Computed values

compound, theory, remark, calculated electronic band gap taking tail states into account [eV]
amorphous Si45Y34Ta21 oxide, r2SCAN meta-GGA, a learned potential made the glass, 4.10
"amorphous SiTaON (28 at.% Si, 5.7 at.% Ta, 58.3 at.% O and 8 at.% N)", HSE06 hybrid DFT, a learned potential made the glass, 3.81
"amorphous SiTaON (21.2 at.% Si, 13.6 at.% Ta, 43.1 at.% O and 22.2 at.% N)", r2SCAN meta-GGA, a learned potential made the glass, 2.43
amorphous lanthanum silicon oxide (Si/(La+Si) = 0.37), HSE06 hybrid DFT, a learned potential made the glass, 5.41
"amorphous magnesium aluminum silicon oxide (Al/(Mg+Al+Si) = 0.32, Si/(Mg+Al+Si) = 0.08)", HSE06 hybrid DFT, a learned potential made the glass, 4.64
"amorphous aluminum magnesium silicon oxide (Mg/(Al+Mg+Si) = 0.33, Si/(Al+Mg+Si) = 0.2)", HSE06 hybrid DFT, a learned potential made the glass, 5.25
amorphous La50Al38Si12 oxide, HSE06 hybrid DFT, a learned potential made the glass, 5.25
amorphous silicon lanthanum oxide (La/(Si+La) = 0.4), r2SCAN meta-GGA, a learned potential made the glass, 4.64
"amorphous aluminum lanthanum silicon oxide (La/(Al+La+Si) = 0.41, Si/(Al+La+Si) = 0.09)", r2SCAN meta-GGA, a learned potential made the glass, 4.25
"amorphous SiAlMgTaON (15.2 at.% Si, 11.7 at.% Al, 7.4 at.% Mg, 4.7 at.% Ta, 48.8 at.% O and 12.2 at.% N)", HSE06 hybrid DFT, a learned potential made the glass, 4.27
"amorphous SiAlYON (22.2 at.% Si, 10.7 at.% Al, 5.4 at.% Y, 48.1 at.% O and 13.6 at.% N)", HSE06 hybrid DFT, a learned potential made the glass, 4.46
"amorphous silicon aluminum yttrium oxide (Al/(Si+Al+Y) = 0.3, Y/(Si+Al+Y) = 0.07)", HSE06 hybrid DFT, a learned potential made the glass, 5.83
"amorphous aluminum silicon lanthanum oxide (Si/(Al+Si+La) = 0.35, La/(Al+Si+La) = 0.15)", r2SCAN meta-GGA, a learned potential made the glass, 4.08
amorphous Si89Ta11 oxide, HSE06 hybrid DFT, a learned potential made the glass, 5.95
"amorphous SiAlScON (27.5 at.% Si, 6.5 at.% Al, 4.2 at.% Sc, 43.3 at.% O and 18.5 at.% N)", HSE06 hybrid DFT, a learned potential made the glass, 4.36
"Si–Al–La–O glass (27.9 at.% Si, 3.4 at.% Al, 3.1 at.% La and 65.6 at.% O)", HSE06 hybrid DFT, a learned potential made the glass, 6.08